Computed values

reaction IrCp(CO)2* → Ir(cyclo[CCHCHCHCH])(CO)2* + H* on Ir(111) precovered with 5.6 CO per nm², lateral cell area: 1.61 nm² by rev-vdW-DF2 (remark: this method missed its lab check on clean surfaces' barriers) => energy of the activated complex relative to the reactant in the gas phase -1.85 eV, coverage-induced shift of the transition-state energy from its clean-surface value, both relative to the gas phase 1.01 eV
the reaction Mo(CH2CHCHCH2)3* → Mo(CH2CHCHCH2)2* + CH2CHCHCH2* on Mo(110) precovered with 1.7 CH2CHCHCH2 per nm², 1.75 nm² cell by optB88-vdW//rev-vdW-DF2 (remark: the same calculation in rev-vdW-DF2 missed its lab check on clean surfaces' barriers; the barrier may be far too high, as the path may not begin at the reactant's lowest pose; a lower path, on which other bonds change too, may exist; any barrier to entering the layer is left out; only an estimate, as no saddle converged) => energy of the activated complex relative to the reactant in the gas phase -1.18 eV
the reaction (CH3)2NNH2* → N(CH3)2* + NH2* on Ru(0001) precovered with 2.5 acac per nm², 1.59 nm² cell, acac: acetylacetonate by r²SCAN+rVV10//rev-vdW-DF2 (remark: the same calculation in rev-vdW-DF2 missed its lab check on clean surfaces' barriers; any barrier to entering the layer is left out) => energy of the activated complex relative to the reactant in the gas phase -0.69 eV
the reaction HCOOH* → CHOH* + O* on Rh(111) precovered with 2.5 Me-amd per nm², 1.57 nm² cell, Me-amd: N,N'-dimethylacetamidinate by RPBE//rev-vdW-DF2 (remark: the barrier may be too high, as the path starts above the reactants' lowest state; any barrier to entering the layer is left out) => energy of the activated complex relative to the reactant in the gas phase 1.43 eV